Computed values

formula, space group, system, theory, calculated minimum direct band gap [eV]
β-acetonitrile (C2H3N), Cmc21, +4.5% uniaxial strain along [010], GLLB-SC, 10.03